DFT results

According to r2SCAN with spin–orbit coupling, Ga4SnSb2Se (I-42m) (remark: The undoped crystal's own electrons and holes change the coefficient by 10 μV/K or more up to 10¹⁹ per cm³ at 600 K and up to 10¹⁹ at 900 K, and the second set's often at heavier doping and lower temperature too. Those values, of which some even have their sign reversed, hang on the gap, and on giving electrons and holes the same relaxation time. r2SCAN usually makes a gap too narrow. HSE06 gives these bands a gap of 0.59 eV) has an undoped conductivity σ along lattice vector a divided by scattering time τ at 300 K of 0.0073 ×10¹⁸ per Ω m s, an undoped conductivity σ along lattice vector a divided by scattering time τ at 600 K of 0.22 ×10¹⁸ per Ω m s, an undoped conductivity σ along lattice vector a divided by scattering time τ at 900 K of 1.0 ×10¹⁸ per Ω m s, a c-axis electrical conductivity per relaxation time σ/τ of the undoped material at 300 K of 0.0090 ×10¹⁸ per Ω m s, a c-axis electrical conductivity per relaxation time σ/τ of the undoped material at 600 K of 0.25 ×10¹⁸ per Ω m s and a c-axis electrical conductivity per relaxation time σ/τ of the undoped material at 900 K of 1.1 ×10¹⁸ per Ω m s.

According to r2SCAN with spin–orbit coupling, SbSiTe3 (R-3) (remark: The undoped crystal's own electrons and holes change the coefficient by 10 μV/K or more up to 10¹⁸ per cm³ at 600 K and up to 10¹⁹ at 900 K, and the second set's often at heavier doping and lower temperature too. Those values hang on the gap, and on giving electrons and holes the same relaxation time. r2SCAN usually makes a gap too narrow. HSE06 gives these bands a gap of 0.66 eV) has an undoped electrical conductivity over relaxation time at 300 K of 5.7e-05 ×10¹⁸ per Ω m s, an undoped electrical conductivity over relaxation time at 600 K of 0.024 ×10¹⁸ per Ω m s and an undoped electrical conductivity over relaxation time at 900 K of 0.24 ×10¹⁸ per Ω m s.

According to r2SCAN with spin–orbit coupling, hexagonal TbAgPb (P63mc) (remark: The undoped crystal's own electrons and holes change the coefficient by 10 μV/K or more up to 10²⁰ per cm³ at 300 K, up to 10²⁰ at 600 K and up to 10²¹ at 900 K, and the second set's often at heavier doping and lower temperature too. Those values, of which some even have their sign reversed, hang on the overlap, and on giving electrons and holes the same relaxation time. r2SCAN can close a real gap. In the DFT code and without spin-orbit coupling, HSE06 gives these bands no gap) has an undoped conductivity σ along lattice vector a divided by scattering time τ at 300 K of 76 ×10¹⁸ per Ω m s, an undoped conductivity σ along lattice vector a divided by scattering time τ at 600 K of 75 ×10¹⁸ per Ω m s, an undoped conductivity σ along lattice vector a divided by scattering time τ at 900 K of 75 ×10¹⁸ per Ω m s, a c-axis electrical conductivity per relaxation time σ/τ of the undoped material at 300 K of 28 ×10¹⁸ per Ω m s, a c-axis electrical conductivity per relaxation time σ/τ of the undoped material at 600 K of 30 ×10¹⁸ per Ω m s and a c-axis electrical conductivity per relaxation time σ/τ of the undoped material at 900 K of 33 ×10¹⁸ per Ω m s.

At the r2SCAN with spin–orbit coupling level, BiSbTe3 (P2/m) (remark: The undoped crystal's own electrons and holes change the coefficient by 10 μV/K or more up to 10¹⁹ per cm³ at 300 K, up to 10²⁰ at 600 K and up to 10²⁰ at 900 K, and the second set's often at heavier doping and lower temperature too. Those values hang on the gap, and on giving electrons and holes the same relaxation time. r2SCAN usually makes a gap too narrow. HSE06 gives these bands a gap of 0.12 eV) shows a smallest eigenvalue of the σ/τ tensor at zero doping and 300 K of 0.19 ×10¹⁸ per Ω m s, a smallest eigenvalue of the σ/τ tensor at zero doping and 600 K of 1.3 ×10¹⁸ per Ω m s and a smallest eigenvalue of the σ/τ tensor at zero doping and 900 K of 2.8 ×10¹⁸ per Ω m s.

According to r2SCAN with spin–orbit coupling, monoclinic Na2Cu4S3 (C2/m) (remark: The undoped crystal's own electrons and holes change the coefficient by 10 μV/K or more up to 10¹⁹ per cm³ at 300 K, up to 10²⁰ at 600 K and up to 10²⁰ at 900 K, and the second set's often at heavier doping and lower temperature too. Those values hang on the gap, and on giving electrons and holes the same relaxation time. r2SCAN usually makes a gap too narrow. HSE06 gives these bands a gap of 0.78 eV) has an intrinsic σ/τ along the most conductive axis at 300 K of 0.24 ×10¹⁸ per Ω m s, an intrinsic σ/τ along the most conductive axis at 600 K of 2.1 ×10¹⁸ per Ω m s, an intrinsic σ/τ along the most conductive axis at 900 K of 5.8 ×10¹⁸ per Ω m s, a second-largest principal value of intrinsic σ/τ at 300 K of 0.12 ×10¹⁸ per Ω m s, a second-largest principal value of intrinsic σ/τ at 600 K of 1.1 ×10¹⁸ per Ω m s and a second-largest principal value of intrinsic σ/τ at 900 K of 3.0 ×10¹⁸ per Ω m s.

According to HSE06 with spin–orbit coupling, ScCuGe (P-62m) has an undoped electrical conductivity over relaxation time at 300 K of 69 ×10¹⁸ per Ω m s, an undoped electrical conductivity over relaxation time at 600 K of 69 ×10¹⁸ per Ω m s and an undoped electrical conductivity over relaxation time at 900 K of 71 ×10¹⁸ per Ω m s.

At the r2SCAN with spin–orbit coupling level, orthorhombic CuInSnS4 (Imma) (remark: The undoped crystal's own electrons and holes change the coefficient by 10 μV/K or more up to 10¹⁸ per cm³ at 600 K and up to 10¹⁹ at 900 K, and the second set's often at heavier doping and lower temperature too. Those values, of which some even have their sign reversed, hang on the gap, and on giving electrons and holes the same relaxation time. r2SCAN usually makes a gap too narrow. HSE06 gives these bands a gap of 1.32 eV) shows an undoped conductivity σ along lattice vector a divided by scattering time τ at 600 K of 0.013 ×10¹⁸ per Ω m s, an undoped conductivity σ along lattice vector a divided by scattering time τ at 900 K of 0.24 ×10¹⁸ per Ω m s, a σbb/τ at zero doping and T = 600 K of 0.016 ×10¹⁸ per Ω m s, a σbb/τ at zero doping and T = 900 K of 0.27 ×10¹⁸ per Ω m s, a c-axis electrical conductivity per relaxation time σ/τ of the undoped material at 600 K of 0.015 ×10¹⁸ per Ω m s and a c-axis electrical conductivity per relaxation time σ/τ of the undoped material at 900 K of 0.27 ×10¹⁸ per Ω m s.

At the HSE06 with spin–orbit coupling level, tetragonal Ag3PO4 (I-42m) shows an undoped conductivity σ along lattice vector a divided by scattering time τ at 900 K of 0.00041 ×10¹⁸ per Ω m s and a c-axis electrical conductivity per relaxation time σ/τ of the undoped material at 900 K of 0.00032 ×10¹⁸ per Ω m s.

According to HSE06 with spin–orbit coupling, tetragonal PbSe2 (I4/mcm) has an undoped conductivity σ along lattice vector a divided by scattering time τ at 300 K of 3.0 ×10¹⁸ per Ω m s, an undoped conductivity σ along lattice vector a divided by scattering time τ at 600 K of 4.9 ×10¹⁸ per Ω m s, an undoped conductivity σ along lattice vector a divided by scattering time τ at 900 K of 8.4 ×10¹⁸ per Ω m s, a c-axis electrical conductivity per relaxation time σ/τ of the undoped material at 300 K of 3.6 ×10¹⁸ per Ω m s, a c-axis electrical conductivity per relaxation time σ/τ of the undoped material at 600 K of 5.2 ×10¹⁸ per Ω m s and a c-axis electrical conductivity per relaxation time σ/τ of the undoped material at 900 K of 7.2 ×10¹⁸ per Ω m s.

At the r2SCAN with spin–orbit coupling level, tetragonal SrB2C2 (I4/mcm) (remark: The undoped crystal's own electrons and holes change the coefficient by 10 μV/K or more up to 10¹⁸ per cm³ at 600 K and up to 10¹⁹ at 900 K, and the second set's often at heavier doping and lower temperature too. Those values hang on the gap, and on giving electrons and holes the same relaxation time. r2SCAN usually makes a gap too narrow. HSE06 gives these bands a gap of 0.85 eV) shows an undoped conductivity σ along lattice vector a divided by scattering time τ at 300 K of 0.00010 ×10¹⁸ per Ω m s, an undoped conductivity σ along lattice vector a divided by scattering time τ at 600 K of 0.061 ×10¹⁸ per Ω m s, an undoped conductivity σ along lattice vector a divided by scattering time τ at 900 K of 0.70 ×10¹⁸ per Ω m s, a c-axis electrical conductivity per relaxation time σ/τ of the undoped material at 300 K of 4.6e-05 ×10¹⁸ per Ω m s, a c-axis electrical conductivity per relaxation time σ/τ of the undoped material at 600 K of 0.029 ×10¹⁸ per Ω m s and a c-axis electrical conductivity per relaxation time σ/τ of the undoped material at 900 K of 0.33 ×10¹⁸ per Ω m s.

According to HSE06 with spin–orbit coupling, CdInSbS (R3m) has an undoped electrical conductivity over relaxation time at 300 K of 0.28 ×10¹⁸ per Ω m s, an undoped electrical conductivity over relaxation time at 600 K of 1.1 ×10¹⁸ per Ω m s and an undoped electrical conductivity over relaxation time at 900 K of 2.1 ×10¹⁸ per Ω m s.

According to r2SCAN with spin–orbit coupling, monoclinic IrBiP (P21/c) (remark: The undoped crystal's own electrons and holes change the coefficient by 10 μV/K or more up to 10¹⁸ per cm³ at 300 K, up to 10¹⁹ at 600 K and up to 10²⁰ at 900 K, and the second set's often at heavier doping and lower temperature too. Those values, of which some even have their sign reversed, hang on the gap, and on giving electrons and holes the same relaxation time. r2SCAN usually makes a gap too narrow. HSE06 gives these bands a gap of 0.44 eV) has an intrinsic σ/τ along the most conductive axis at 300 K of 0.048 ×10¹⁸ per Ω m s, an intrinsic σ/τ along the most conductive axis at 600 K of 1.2 ×10¹⁸ per Ω m s, an intrinsic σ/τ along the most conductive axis at 900 K of 4.3 ×10¹⁸ per Ω m s, a second-largest principal value of intrinsic σ/τ at 300 K of 0.038 ×10¹⁸ per Ω m s, a second-largest principal value of intrinsic σ/τ at 600 K of 1.1 ×10¹⁸ per Ω m s and a second-largest principal value of intrinsic σ/τ at 900 K of 4.3 ×10¹⁸ per Ω m s.